Calculated properties

| Crystal | Symmetry | Case | Method | Calculated VBM–CBM gap [eV] | lab value |
|---|---|---|---|---|---|
| GeSi5 | P3m1 | - | optB88-vdW | 0.71 | - |
| wurtzite MgSe | P63mc | +1.8% shear strain between [0001] and [11-20] | HSEsol | 3.51 | unstrained MgSe (zinc blende, F-43m): band gap = 4.05 eV (300 K) |
| stage-1 rubidium graphite | - | +1.2% uniaxial strain along [010] | revPBE+D3(BJ) | 0.00 | unstrained RbC8 (Fddd): band gap = 0 eV (a metal, no gap) |
| trigonal Al$_2$C$_3$N$_3$Nb$_8$ | P$\bar{3}$m1 | +2.25% uniaxial strain along [0001] | DFT-PBE | 0.00 | - |
| trigonal ordered Sc$_{0.5}$Al$_{0.5}$N | P3m1 | +3% biaxial strain in the (0001) plane | hybrid DFT (HSE06) | 3.87 | - |
| rhombohedral Al$_4$C$_5$HfZr | R3m | -1% biaxial strain in the (0001) plane | r2SCAN+rVV10 | 0.00 | - |
| B20 osmium monosilicide | - | - | RPBE | 0.49 | band gap = 0.34 eV (cubic FeSi type, 300 K) |
| trigonal ordered Ga$_{0.5}$Al$_{0.5}$As | P3m1 | P3m1 order with 50% unlike pairs | r2SCAN+D3(BJ) | 1.29 | - |
| monoclinic CsSrCl$_3$ (cesium strontium chloride) | Cm | -0.75% uniaxial strain along [100] | PBE0@PBE | 7.19 | - |
| pyrite-type zinc diselenide | - | - | DFT-PBEsol | 0.68 | - |
| GeBiSbTe₄ | - | 2D sheet | AM05 | 0.36 | - |
| W3Mo2 | C2/m | -2% biaxial strain in the (010) plane | DFT-PBEsol | 0.00 | - |